When BaAg$_2$SiSe$_2$Te$_2$(110) surface (Fmm2) (3.6 Å thin film) is calculated with HSE06, the E$_{surf}$ is 0.20 J/m2.
When NbMo$_4$(010) surface (Fmmm) (6.7 Å thin film) is calculated with HSE06 (remark: doubtful: it includes the strain energy of another functional's geometry), the E$_{surf}$ is 3.20 J/m2.
We ran HSE06 on layered perovskite distrontium ruthenate(001) surface (6.3 Å thin film) (remark: doubtful: it includes the strain energy of another functional's geometry) and found that its E$_{surf}$ is 0.73 J/m2.
We ran r2SCAN on Ti$_3$Ru$_2$Cu(110) surface (P4/mmm) (8.6 Å thin film) and found that its E$_{surf}$ is 2.33 J/m2.
We ran HISS on Au$_2$Sn$_3$(11$\bar{2}$0) surface (R$\bar{3}$c) (10.9 Å thin film) (remark: doubtful: it includes the strain energy of another functional's geometry) and found that its E$_{surf}$ is 0.72 J/m2.
We ran Stillinger-Weber (force field) on Cd$_3$HgS$_4$(010) surface (Pmn2$_1$) (14.3 Å thin film) and found that its E$_{surf}$ is 0.69 J/m2.
When ZrRuAl(10$\bar{1}$0) surface (P$\bar{6}$2m) (14.7 Å thin film) is calculated with HSE12s (remark: doubtful: it includes the strain energy of another functional's geometry), the E$_{surf}$ is 1.90 J/m2.
We ran rev-vdW-DF2 on LaPtPdIn(11$\bar{2}$0) surface (R3m) (6.9 Å thin film) (remark: doubtful: it includes the strain energy of another functional's geometry) and found that its E$_{surf}$ is 1.24 J/m2.